Calculated properties

* CuO4Sc2 (P2_12_12_1, no. 19): r²SCAN mass density 4.51 g/cc, energy relative to competing phases 116 meV/atom, atomisation energy per atom 6.19 eV atom⁻¹
* Mn2Rh2S5 (C2/c, no. 15): r²SCAN+rVV10 mass density 5.35 g/cc, energy relative to competing phases 98 meV/atom, atomisation energy per atom 4.52 eV atom⁻¹, Fermi-level density of states 0.15 per eV per atom
* Co2NbTe6 (C2/m, no. 12): r²SCAN+rVV10 mass density 7.51 g/cc, energy relative to competing phases 21 meV/atom, atomisation energy per atom 3.82 eV atom⁻¹, Fermi-level density of states 0.42 per eV per atom
* Co2Ni4Si3 (Amm2, no. 38): r²SCAN mass density 7.56 g/cc, energy relative to competing phases 39 meV/atom, atomisation energy per atom 5.09 eV atom⁻¹, Fermi-level density of states 0.36 per eV per atom
* Al6Fe2LiPd3 (P4mm, no. 99): r²SCAN mass density 6.23 g/cc, energy relative to competing phases 19 meV/atom, atomisation energy per atom 4.32 eV atom⁻¹, Fermi-level density of states 0.26 per eV per atom
* CMnMo (P2/m, no. 10): r²SCAN mass density 7.76 g/cc, energy relative to competing phases 12 meV/atom, atomisation energy per atom 5.60 eV atom⁻¹, Fermi-level density of states 0.39 per eV per atom
* vanadium monoxide (Pmmn, no. 59): r²SCAN mass density 5.72 g/cc, energy relative to competing phases 35 meV/atom, atomisation energy per atom 5.98 eV atom⁻¹; vs experiment: VO (Fm-3m): density 5.92 g/cm³ (crystal contains vacancies, below X-ray density, mass and volume), cohesive energy 1195 kJ/mol (heats of formation)
* NbPdS3 (Pm, no. 6): r²SCAN+rVV10 mass density 5.23 g/cc, energy relative to competing phases 27 meV/atom, atomisation energy per atom 5.00 eV atom⁻¹, Fermi-level density of states 0.15 per eV per atom
* Fe4Mo3O14 (P4_2/mcm, no. 132): r²SCAN+U mass density 5.24 g/cc, energy relative to competing phases 67 meV/atom
* Ca7Ni13 (Pmna, no. 53): r²SCAN mass density 5.51 g/cc, energy relative to competing phases 10 meV/atom, atomisation energy per atom 3.86 eV atom⁻¹, Fermi-level density of states 0.70 per eV per atom
* W7Ge3 (P4/nmm): r²SCAN mass density 16.18 g/cc, energy relative to competing phases 76 meV/atom, atomisation energy per atom 6.67 eV atom⁻¹, Fermi-level density of states 0.28 per eV per atom
* chalcopyrite-type LiN2P: r²SCAN mass density 2.95 g/cc, energy relative to competing phases -212 meV/atom, atomisation energy per atom 4.60 eV atom⁻¹
* SrP2Se6 (P1): r²SCAN mass density 3.76 g/cc, energy relative to competing phases 32 meV/atom, atomisation energy per atom 3.26 eV atom⁻¹
* As4Nb3 (P6_3/mmc, no. 194): r²SCAN+rVV10 mass density 7.43 g/cc, atomisation energy per atom 5.26 eV atom⁻¹, Fermi-level density of states 0.361 per eV per atom
* BaFe2O6Ti (Cm, no. 8): r²SCAN+U mass density 5.47 g/cc, energy relative to competing phases 34 meV/atom
* As2Se3V3 (P1, no. 1): r²SCAN+rVV10 mass density 5.60 g/cc, energy relative to competing phases 126 meV/atom, atomisation energy per atom 4.33 eV atom⁻¹
* Li2Sb2Te2Ti3 (P-3m1, no. 164): r²SCAN mass density 5.34 g/cc, energy relative to competing phases 105 meV/atom, atomisation energy per atom 3.71 eV atom⁻¹, Fermi-level density of states 0.15 per eV per atom
* monoclinic arsenic telluride: r²SCAN+rVV10 mass density 6.04 g/cc, energy relative to competing phases -7 meV/atom, atomisation energy per atom 2.73 eV atom⁻¹; vs experiment: density 6 g/cm³ (monoclinic, single crystal, 293 K), cohesive energy 2.64 eV per atom (heats of formation)
* Ca2CuNiN2 (P42/mnm): PBEsol mass density 4.37 g/cc, energy relative to competing phases 33 meV/atom, Fermi-level density of states 0.34 per eV per atom
* lanthanum rhodate (Pnma, no. 62): r²SCAN mass density 7.68 g/cc, energy relative to competing phases -70 meV/atom, atomisation energy per atom 5.96 eV atom⁻¹; vs experiment: density 7.866 g/cm³ (perovskite, from unit-cell volume)
* spinel cadmium chromite (Fd-3m, no. 227): r²SCAN+U mass density 5.81 g/cc, energy relative to competing phases -42 meV/atom; vs experiment: density 5790 kg/m³
* AsHfN3 (Pmn2_1, no. 31): r²SCAN mass density 7.29 g/cc, atomisation energy per atom 5.21 eV atom⁻¹, Fermi-level density of states 0.089 per eV per atom
* RuPoBr6 (P1): r²SCAN+rVV10 mass density 5.06 g/cc, energy relative to competing phases 76 meV/atom, atomisation energy per atom 2.63 eV atom⁻¹
* LaCoNiIr3 (P-6m2): r²SCAN mass density 14.04 g/cc, energy relative to competing phases 44 meV/atom, atomisation energy per atom 6.16 eV atom⁻¹, Fermi-level density of states 0.73 per eV per atom
* BaN4Ti2Zn (P-62c, no. 190): r²SCAN mass density 4.37 g/cc, energy relative to competing phases 15 meV/atom, atomisation energy per atom 5.28 eV atom⁻¹
* Fe4SiCl12F4 (F-43m): r²SCAN+U+rVV10 mass density 2.54 g/cc, energy relative to competing phases 93 meV/atom
* Zr2SnO5 (Pnma): r²SCAN+rVV10 mass density 5.97 g/cc, energy relative to competing phases 68 meV/atom, atomisation energy per atom 6.86 eV atom⁻¹
* magnesium metasilicate (P6_3/mmc, no. 194): r²SCAN mass density 3.59 g/cc, energy relative to competing phases 302 meV/atom, atomisation energy per atom 5.75 eV atom⁻¹; vs experiment: MgSiO3 (enstatite, Pbca): density 3.209 g/cm³ (298 K, given as specific gravity)
* CoSnY (Pnma, no. 62): r²SCAN mass density 7.00 g/cc, energy relative to competing phases 66 meV/atom, atomisation energy per atom 4.54 eV atom⁻¹, Fermi-level density of states 0.53 per eV per atom
* B9Nb4SiV12 (P4/mcc, no. 124): r²SCAN mass density 6.38 g/cc, energy relative to competing phases 57 meV/atom, atomisation energy per atom 6.18 eV atom⁻¹, Fermi-level density of states 0.48 per eV per atom
* As2Se2Te (R-3m, no. 166): rev-vdW-DF2 mass density 5.84 g/cc, energy relative to competing phases 99 meV/atom, Fermi-level density of states 0.06 per eV per atom
* BaI6Ru (P-1, no. 2): r²SCAN mass density 4.62 g/cc, energy relative to competing phases 25 meV/atom, atomisation energy per atom 2.82 eV atom⁻¹